At the r2SCAN meta-GGA level, Co17Hf2 (R-3m) shows a maximum local magnetic moment of 1.92 μB, a magnetic polarization J of 1.42 T, a Fermi-level spin polarization magnitude of 49 % and an E(lowest non-FM order) − E(FM) of 98 meV per magnetic atom.
According to HSEsol, AgCd11FTe15Zn4 (Cm) has a theoretical smallest direct gap of 1.39 eV, a density of 5.70 g/cm^3 and a decomposition energy ΔEd (compound minus competing phases) of 57 meV per atom.
According to HSE06 with spin-orbit coupling, Cd2Sb2Sr (P-3m1) has a theoretical E_gap of 0.40 eV.
At the r2SCAN meta-GGA level, AlKLa8O40Ta8Ti3 (P-1) shows a Wulff area ratio A_{hkl}/A_total for the dominant form of 83 %, a particle flatness (Wulff model) of 9.83 and an elongation of the equilibrium crystal habit of 1.13.
According to r²SCAN+U, KNiO2 (C2/m) (remark: the magnetic order is undecided) has a maximum local magnetic moment of 0.83 μB, a magnetic polarization J of 0.17 T and an E(lowest non-FM order) − E(FM) of 0.0 meV per magnetic atom.
According to r²SCAN+rVV10, CaGaTbTe4 (Pnma) has a density of 5.29 g/cm^3 and a decomposition energy ΔEd (compound minus competing phases) of 29 meV per atom.
At the r²SCAN+rVV10 level, interstitial Ag in TlHgInTe4 (I-4) (remark: may include the filling of a band) shows an E_bind (single Ag interstitial) of -0.25 eV.
At the r2SCAN meta-GGA level, B2InTi2 (P-6m2) shows a rigidity modulus of 128 GPa and a Young modulus of 301 GPa.
At the r2SCAN meta-GGA level, the (111) surface of L12 NiPt3 (Pm-3m) shows a surface energy per unit area of 1.70 J/m^2.
At the r²SCAN+rVV10 level, a (001)-oriented GeLiMgNaSe4 surface (I-4) shows a surface energy per unit area of 0.59 J/m^2.
According to DD-r²SCANH with spin-orbit coupling, hexagonal perovskite Ba5O15Ta4 has a smallest vertical gap relative to the band gap Eg, both from DD-r2SCANH of 0.01 eV.
According to r2SCAN meta-GGA, HfO10PbSi2Sr2 (P-1) has a bulk modulus of 116 GPa.
According to r2SCAN meta-GGA, a (133)-oriented Ni2Ta3W surface (Fmm2) (nonmagnetic calculation) has a surface energy per unit area of 3.18 J/m^2.
At the r2SCAN meta-GGA level, Ge2Te3Tl2 (R-3m) shows a theoretical E_gap of 0.00 eV.
According to r2SCAN meta-GGA, FeGeNi (F-43m) has a volume of 14.2 Å^3/atom.
According to r²SCAN+rVV10, a (-212)-oriented F2Lu6Mg3N2O2Se6 surface (P-1) has a surface energy per unit area of 0.81 J/m^2.
According to HSEsol, AgAs27IIn27 (R3) has a theoretical E_gap of 0.34 eV.
At the r2SCAN meta-GGA level, SiW2 (Fddd) shows a magnetic moment of 0.00 Bohr magnetons per atom.
According to r2SCAN meta-GGA, a (100)-oriented As9Ga7Zn2 surface (Imm2) has a surface energy per unit area of 0.71 J/m^2.
According to r2SCAN meta-GGA, CaK3Mn4O16SrY3 (P-1) has an E_form of -2.69 eV atom⁻¹.
According to a learned potential, on a structure that the potential relaxed and DFT didn't, BCo8P5Si2 (Pm) has a volume of the MLFF-optimized structure without DFT optimization of 10.95 Å^3/atom, a formation energy from a machine-learning potential on its own relaxed structure without DFT relaxation of -0.502 eV atom⁻¹ and a ΔE_MLIP vs. competing phases (MLIP-relaxed, not DFT-relaxed) of 61 meV per atom.
At the r2SCAN meta-GGA level, a neutral Ag monovacancy in AgBaScTe3 (Cmcm) (Ag-rich) shows a ΔEf of 0.29 eV.
According to r²SCAN+rVV10, Cu3Ga (P63/mmc) has a bulk modulus of 156 GPa.
At the r²SCAN+rVV10 level, the (10-10) surface of In3Al2F9 (P63/m) shows an ionisation energy I at the semilocal level of 6.37 eV and an EA (semi-local DFT) of 2.20 eV.